{"compound": "V_O near the orthorhombic HfO2(100)/amorphous SiO2 interface", "system": "in orthorhombic HfO2, 0.3 Å from interface 1", "method": "HSE06", "remark": "one site in one model; this method missed its lab check", "transition level above valence band of orthorhombic HfO2 (0/-1) [eV]": 5.04, "transition level above valence band of orthorhombic HfO2 (-1/-2) [eV]": 5.13}